DFT results

With rVV10, we obtain for BiSBr (bismuth sulfobromide) (P21/m, #11) ((100)-plane biaxial strain: -0.8%) an E_strain of 0.503 meV per atom and a mean biaxial stress (tension positive) of -0.338 GPa. Calculations on R-niobium pentoxide (-1% strain applied along the [001] axis) with DFT-r2SCAN yield an E_strain of 0.952 meV per atom and a uniaxial normal stress (compression negative) of -2.234 GPa. With vdW-DF2, we obtain for InS (indium monosulfide) (Pnnm, #58) ((001)-plane biaxial strain: -0.5%) an E_strain of 0.363 meV per atom and a mean biaxial stress (tension positive) of -0.337 GPa. Calculations on BaSrTe2 (R-3m) (+3% uniaxial strain along [11-20]) with MACE-MPA-0 (machine-learned potential) yield an E_strain of 4.659 meV per atom and a uniaxial normal stress (compression negative) of 1.219 GPa. Calculations on Cu2CdGeS2Se2 (Fmm2) (-2.4% biaxial strain in the (001) plane) with DFT (LDA) yield an E_strain of 6.627 meV per atom and a mean biaxial stress (tension positive) of -2.176 GPa. With DFT-PBEsol, we obtain for In2BP3 (I-4m2) (-1.5% uniaxial strain along [001]) an E_strain of 1.524 meV per atom and a uniaxial normal stress (compression negative) of -1.560 GPa. With rigid-ion Morse (force field), we obtain for SrAl4O7 (strontium dialuminate) (C2/c, #15) (-1% strain applied along the [010] axis) an E_strain of 0.511 meV per atom and a uniaxial normal stress (compression negative) of -1.313 GPa. Calculations on GaMg2AgO4 (I-42m, #121) ([001], [100] shear strain component = +3.38%) with DFT-r2SCAN yield an E_strain of 2.442 meV per atom and a shear stress σ_s of 1.842 GPa. Calculations on NiPtTi2Ge2 (R3m, #160) (-2% strain applied along the [0001] axis) with SevenNet-l3i5 (machine-learned potential) yield an E_strain of 3.042 meV per atom and a uniaxial normal stress (compression negative) of -2.939 GPa. With DFT-PBEsol, we obtain for chalcostibite copper antimony disulfide (Pnma, #62) (+3% strain applied along the [100] axis) an E_strain of 5.268 meV per atom and a uniaxial normal stress (compression negative) of 2.785 GPa. Calculations on AlB2N3 (P3m1, #156) (+1% strain applied along the [11-20] axis) with optPBE-vdW yield an E_strain of 1.010 meV per atom and a uniaxial normal stress (compression negative) of 4.458 GPa. With optB86b-vdW, we obtain for In3Pd2 (P-3m1, #164) ((0001)-plane biaxial strain: -1.6%) (remark: doubtful: the k-mesh, or the interpolation on it, may be too coarse) an E_strain of 5.376 meV per atom and a mean biaxial stress (tension positive) of -2.752 GPa.